harmonic transition-state theory on optB88-vdW//rev-vdW-DF2 predicts that (CH3)2NNH2* dissociation into N(CH3)2* and NH2* on Rh(111) with 3.0 preadsorbed CH2CHCH2 per nm² (1.01 nm² surface supercell) (remark: the same calculation in rev-vdW-DF2 missed its lab check on clean surfaces' barriers; may be too fast, as any rise to the separated fragments isn't counted) has a 200 °C forward rate constant, log10(k/s⁻¹) of 10.4, a 300 °C forward rate constant, log10(k/s⁻¹) of 11.0 and a 400 °C forward rate constant, log10(k/s⁻¹) of 11.4.